PET-OMat-S (machine-learned potential) gives the neutral point defect Sb_Te (next to 2 Bi and 1 Sb) in a sheet of Bi2InSbTe6 (20-atom supercell, elemental reference states) a formation energy of 1.02 eV.
PET-MAD-S 1.6 (machine-learned potential) gives the neutral point defect V_S in Pt2SSe3 (Pm, no. 6) (24-atom supercell, elemental reference states) (remark: doubtful: it includes the strain energy of another functional's geometry) a formation energy of 1.86 eV.
MACE-MPA-0 (machine-learned potential) predicts that a neutral Si-on-C antisite (site 2 of 6) in PbSi5C6 (P3m1) (36-atom cell, from the pure elements) has a formation energy of 2.98 eV.
DFT (LDA) predicts that the neutral point defect V_In in In4Sb3As (P-43m, no. 215) (32-atom supercell, elemental reference states) (remark: doubtful: it includes the strain energy of another functional's geometry) has a formation energy of 3.16 eV.
DFT-r2SCAN predicts that a neutral Pd vacancy in C15 Laves phase BaPd2 (Fd-3m) (24-atom cell, Pd-rich) has a formation energy of 1.61 eV.
DFT-PBE predicts that a neutral O interstitial in GaAlO3 (Cm) (30-atom cell, from the pure elements) (remark: doubtful: it includes the strain energy of another functional's geometry) has a formation energy of 2.39 eV.
optB88-vdW gives the neutral point defect V_Ag (10-fold site) in β-Ag2Te (Ag-rich limit, 24-atom supercell) (remark: doubtful: it includes the strain energy of another functional's geometry) a formation energy of 0.11 eV.
DFT-PBEsol predicts that the neutral point defect V_Ti (next to 4 C and 2 N) in Ti2CN (P-1, no. 2) (32-atom supercell, elemental reference states) has a formation energy of 6.60 eV.
PBE+D3(BJ) predicts that the neutral point defect As_Ga in CuAu-I-type Ga2SbAs (32-atom supercell, elemental reference states) (remark: doubtful: it includes the strain energy of another functional's geometry) has a formation energy of 1.50 eV.
DFT-r2SCAN gives the neutral point defect v_Si (site 1 of 2) in VSiC2 (P3m1, no. 156) (32-atom supercell, elemental reference states) a formation energy of 6.18 eV.
DFT-PBEsol predicts that the neutral point defect V_Al (next to 6 Al, 2 Co, 2 Rh and 4 Ru) in RuRhCoAl3 (Amm2, no. 38) (24-atom supercell, elemental reference states) has a formation energy of 4.43 eV.
optB88-vdW gives a neutral Ac vacancy in AcH2 (Fm-3m) (48-atom cell, H-rich) (remark: doubtful: it includes the strain energy of another functional's geometry) a formation energy of 1.06 eV.
PET-MAD-S 1.6 (machine-learned potential) gives the neutral point defect V_C (site 2 of 4) in SnSi5C4Ge2 (P1, no. 1) (24-atom supercell, elemental reference states) a formation energy of 2.44 eV.
DFT-r2SCAN gives the neutral point defect Sn_Hf in Hf2CSn MAX phase (32-atom supercell, elemental reference states) a formation energy of 4.75 eV.
WC predicts that a neutral Si-on-Ni antisite (site 3 of 3) in VCo4Ni3Si4 (Pm) (24-atom cell, from the pure elements) (remark: doubtful: it includes the strain energy of another functional's geometry) has a formation energy of 0.41 eV.
DFT-PBEsol gives a neutral Ge-on-Si antisite (site 3 of 3) in SiGe (C2/m) (36-atom cell, Ge-rich) a formation energy of 0.04 eV.